{"formula": "pair of neutral He and Ag atoms in vacuum", "case": "lowest electronic state found, spin-unrestricted", "xc": "scalar-relativistic r2SCAN", "excess of α over β electrons at an interatomic distance of 0.7 Å": 1, "excess of α over β electrons at an interatomic distance of 0.8 Å": 1, "excess of α over β electrons at an interatomic distance of 0.9 Å": 1, "excess of α over β electrons at an interatomic distance of 1 Å": 1, "excess of α over β electrons at an interatomic distance of 1.1 Å": 1, "excess of α over β electrons at an interatomic distance of 1.2 Å": 1}
{"formula": "pair of neutral K and As atoms in vacuum", "case": "lowest electronic state found, spin-unrestricted", "xc": "scalar-relativistic r2SCAN", "excess of α over β electrons at an interatomic distance of 0.2 Å": 2, "excess of α over β electrons at an interatomic distance of 0.25 Å": 2, "excess of α over β electrons at an interatomic distance of 0.3 Å": 2, "excess of α over β electrons at an interatomic distance of 0.35 Å": 2, "excess of α over β electrons at an interatomic distance of 0.4 Å": 2, "excess of α over β electrons at an interatomic distance of 0.45 Å": 2}
{"formula": "pair of neutral P and I atoms in vacuum", "case": "lowest electronic state found, spin-unrestricted", "xc": "scalar-relativistic r2SCAN", "excess of α over β electrons at an interatomic distance of 1.2 Å": 2, "excess of α over β electrons at an interatomic distance of 1.3 Å": 2, "excess of α over β electrons at an interatomic distance of 1.4 Å": 2, "excess of α over β electrons at an interatomic distance of 1.5 Å": 2, "excess of α over β electrons at an interatomic distance of 1.6 Å": 2, "excess of α over β electrons at an interatomic distance of 1.8 Å": 2}
{"formula": "pair of neutral Fe and Pb atoms in vacuum", "case": "lowest electronic state found, spin-unrestricted", "xc": "scalar-relativistic Hartree-Fock", "remark": "unlike r2SCAN's", "excess of α over β electrons at an interatomic distance of 1.2 Å": 6, "excess of α over β electrons at an interatomic distance of 1.3 Å": 6, "excess of α over β electrons at an interatomic distance of 1.4 Å": 6, "excess of α over β electrons at an interatomic distance of 1.5 Å": 6, "excess of α over β electrons at an interatomic distance of 1.6 Å": 6}
{"formula": "pair of neutral Ar and Y atoms in vacuum", "case": "lowest electronic state found, spin-unrestricted", "xc": "scalar-relativistic Hartree-Fock", "remark": "unlike r2SCAN's", "excess of α over β electrons at an interatomic distance of 0.25 Å": 3, "excess of α over β electrons at an interatomic distance of 0.3 Å": 3, "excess of α over β electrons at an interatomic distance of 0.35 Å": 3, "excess of α over β electrons at an interatomic distance of 0.9 Å": 5, "excess of α over β electrons at an interatomic distance of 1.1 Å": 5}
{"formula": "an isolated pair of neutral Na and Br atoms", "case": "lowest electronic state found, spin-unrestricted", "xc": "scalar-relativistic MP2", "remark": "unlike r2SCAN's", "excess of α over β electrons at an interatomic distance of 0.3 Å": 0.00}
{"formula": "pair of neutral Mg and Sc atoms in vacuum", "case": "lowest electronic state found, spin-unrestricted", "xc": "scalar-relativistic CCSD(T)", "remark": "less sure, as one determinant describes the pair poorly; unlike r2SCAN's", "excess of α over β electrons at an interatomic distance of 2.8 Å": 1}
{"formula": "pair of neutral Ca and Sr atoms in vacuum", "case": "lowest electronic state found, spin-unrestricted", "xc": "scalar-relativistic LDA", "remark": "unlike r2SCAN's", "excess of α over β electrons at an interatomic distance of 0.9 Å": 2, "excess of α over β electrons at an interatomic distance of 1.2 Å": 2, "excess of α over β electrons at an interatomic distance of 3 Å": 2}